Crystal, System, Functional, Remark, Result
aqueous [Ce(C3H2O4)2(H2O)4]⁻ + C3H2O4²⁻ ⇌ [Ce(C3H2O4)3(H2O)2]³⁻ + 2 H2O, "ligand, in any protonation state: malonate", LC-ωPBE-D3(BJ)/SMD//B3LYP-D4 with no outer waters, the same calculation in ωB97M-V/SMD missed its lab check; the method's mean absolute error on like measurements is 10.4 log units, log₁₀ K_bind (25 °C) 6.3
aqueous complexation reaction Pd(NO3)(H2O)3⁺ + NO3⁻ = Pd(NO3)2(H2O)2⁰ + H2O, "ligand, in any protonation state: nitrate", LC-ωPBE-D3(BJ)/SMD//B3LYP-D4 with no outer waters, the same calculation in ωB97M-V/SMD missed its lab check; the method's mean absolute error on like measurements is 10.4 log units, log₁₀ K_bind (25 °C) 1.5
HPO4²⁻ binding to [Mo(H2O)6]³⁺ in water to give [Mo(HPO4)(H2O)5]⁺ with release of H2O, "ligand, in any protonation state: phosphate", r²SCAN-D4/SMD//B3LYP-D4 with no outer waters, the same calculation in ωB97M-V/SMD missed its lab check; the method's mean absolute error on like measurements is 10.1 log units, log₁₀ K_bind (25 °C) 25.7
the aqueous equilibrium [Hg(NH2OH)(H2O)5]²⁺ + NH2OH ⇌ [Hg(NH2OH)2(H2O)3]²⁺ + 2 H2O, "ligand, in any protonation state: hydroxylamine", ωB97M-V/SMD//B3LYP-D4 with no outer waters, this method missed its lab check; the method's mean absolute error on like measurements is 9.3 log units, log₁₀ K_bind (25 °C) 7.5; standard reaction free energy ΔG° at 25 °C -42.8 kJ mol⁻¹